{"compound": "gaseous BMe2(tBu)", "system": "name: (tert-butyl)dimethylborane", "method": "binary-encounter-Bethe (BEB) theory on Hartree-Fock orbitals with an ωB97M-V threshold", "remark": "not checked against measurements", "total electron-impact ionization cross section at 70 eV [Å²]": 18.4, "total electron-impact ionization cross section at 100 eV [Å²]": 17.9, "total electron-impact ionization cross section at 200 eV [Å²]": 14.1, "total electron-impact ionization cross section at 500 eV [Å²]": 8.23, "total electron-impact ionization cross section at 1000 eV [Å²]": 4.97}
{"compound": "single S adatom on monolayer WSe₂", "method": "rev-vdW-DF2", "remark": "not checked against measurements", "adsorption energy from the free atom (negative if bound) [eV]": -1.735}
{"compound": "Ni₃Si", "space_group": "Pm3̄m, cubic", "system": "vacancy-mediated migration of Nb, on Ni's site, paired with a vacancy of Ni", "method": "DFT-r2SCAN", "remark": "not checked against measurements", "solute-vacancy binding energy (positive if they attract) [eV]": 0.43}
{"compound": "bare, unpassivated (0001) surface of the α polymorph of Al₂O₃", "system": "Co atom (in C11H10Co2O5; bonded to 5 C and Co, and to Al of the surface) of the adsorbed product of the step CCTBA → CO* + C11H10Co2O5* (CCTBA dissociates at its Co-C bond), coverage 0.73 per nm²", "method": "HSE06 ΔSCF on r²SCAN+rVV10 geometries", "remark": "its lab check passed, but had no case like this; its calibration, in a metal, may not carry over; the product may have lower forms; less sure for a transition metal in a compound", "core-level Co 2p3/2 binding energy (from the vacuum level of the adsorbate-free surface, calibrated to one measured line) [eV]": 785.61}
{"compound": "Si–O bond cleavage in SiF₃-OB(OH)₂ (a borosilicate glass cluster model) by H₃PO₄ in aqueous solution", "system": "3 further explicit waters, etchant at 1 mol/L, associative path", "method": "ωB97M-V/SMD//B3LYP-D4", "remark": "this method missed its lab check", "electronic energy of the product complex relative to the separated reactants [kJ/mol]": -60.1}
{"compound": "ZrC", "space_group": "Fm-3m", "system": "dissolved Ag, rich limits set by the pure elements or spontaneous vacancies, ignoring other compounds", "method": "optB86b-vdW on r²SCAN geometries", "remark": "the same calculation in r2SCAN missed its lab check", "equilibrium activation energy of diffusion by C vacancies, from its most stable site (Zr-rich) [eV]": 3.23, "equilibrium activation energy of diffusion by C vacancies, from its most stable site (C-rich) [eV]": 4.42}
{"compound": "wurtzite GaN", "space_group": "P63mc", "system": "Ca on Ga's site next to interstitial Ga, charge +2, atom: Ga with 4 N at 1.85 to 2.10 Å, 1 Ca at 2.51 Å and 3 Ga at 2.57 to 2.67 Å, part of the defect", "method": "DFT-r2SCAN", "Bader charge of Ga (ground state) [e]": 1.54, "change in the Bader charge of Ga (from the perfect crystal) [e]": -0.07}
{"compound": "β-Ga2O3", "space_group": "C2/m", "system": "Ca on Ga's site next to a vacancy of O, on the Ga site with 4 O neighbours at a mean 1.84 Å and the O site with 3 Ga neighbours at a mean 1.91 Å, net spin 1 μB at charge +2 and 0 μB at charge +1, in a metastable form at charge +1", "method": "DFT-r2SCAN", "remark": "one charge would lose its carrier to a band; the host also self-traps holes; such energies were too low in their lab check", "vertical photoionization energy (hole release from charge +2) [eV]": 0.92}